Simulation summary

DFT-HSE06 predicts that the point defect Fe_{Si} in beta-trisilicon tetranitride (charge +1, spin 5/2, about Cs symmetry, nucleus: N with 2 Si at 1.70 to 1.72 Å and 1 Fe at 1.84 Å, 1.84 Å from the atom with the most spin, mean of 2 alike) (remark: a state with opposed spins is lower; not HSE06's ground state) has an integrated p spin density inside the atomic PAW sphere of 0.074 electrons.